compound & case & method & remark & result \\
\hline
Mo(110) (clean surface) & MoO2Cl2 adsorbed on a full inhibitor layer of benzotriazole (bound by benzotriazole → C6H5N3*; 2.0 per nm²), less one molecule per cell,, cell footprint 1.54 nm² & transition-state theory on rev-vdW-DF2//r2SCAN+rVV10 & not checked against measurements; with estimated vibrations & activation energy of non-dissociative desorption at 400 °C (Arrhenius) 4.35 eV; log10(k$_{des}$/s⁻¹) for molecular desorption at 250 °C -23.8; log10(k$_{des}$/s⁻¹) for molecular desorption at 400 °C -14.4; log10(k$_{des}$/s⁻¹) for molecular desorption at 550 °C -8.5 \\
amorphous SiO2 with 4.1 OH per nm² & bis(cyclopentadienyl)dimethylhafnium adsorbed on a full inhibitor layer of acetic acid (bound by AcOH + OH* → C2H3O2* + H2O; 3.4 per nm²), 1.45 nm² cell & transition-state theory on optB88-vdW//r2SCAN+rVV10 & not checked against measurements; one patch of a glass that a learned potential made; the slab has a lower form; with estimated vibrations & activation energy of non-dissociative desorption at 250 °C (Arrhenius) 0.91 eV; log10(k$_{des}$/s⁻¹) for molecular desorption at 150 °C 7.0; log10(k$_{des}$/s⁻¹) for molecular desorption at 250 °C 9.1; log10(k$_{des}$/s⁻¹) for molecular desorption at 350 °C 10.4 \\
W(110) (clean surface) & bis(cyclopentadienyl)dihydridomolybdenum adsorbed on a full inhibitor layer of (dimethylamino)trimethylsilane (bound by SiMe3(NMe2) → SiC5H14N* + ½ H2; 2.0 per nm²), cell footprint 1.48 nm² & transition-state theory on rev-vdW-DF2//r2SCAN+rVV10 & not checked against measurements; with estimated vibrations & activation energy of non-dissociative desorption at 250 °C (Arrhenius) 0.45 eV; log10(k$_{des}$/s⁻¹) for molecular desorption at 150 °C 11.6; log10(k$_{des}$/s⁻¹) for molecular desorption at 250 °C 12.7 \\
amorphous Si3N4 with 4.3 NH2 and 4.3 NH per nm² & MoO2Br2 adsorbed on a full inhibitor layer of acetic acid (bound by AcOH + NH2* → C2H3O2* + NH3; 4.3 per nm²), less one molecule per cell,, 1.16 nm² cell & transition-state theory on optB88-vdW//r2SCAN+rVV10 & not checked against measurements; one patch of a glass that a learned potential made; the slab has a lower form; with estimated vibrations & activation energy of non-dissociative desorption at 400 °C (Arrhenius) 1.30 eV; log10(k$_{des}$/s⁻¹) for molecular desorption at 250 °C 5.3; log10(k$_{des}$/s⁻¹) for molecular desorption at 400 °C 8.1; log10(k$_{des}$/s⁻¹) for molecular desorption at 550 °C 9.9 \\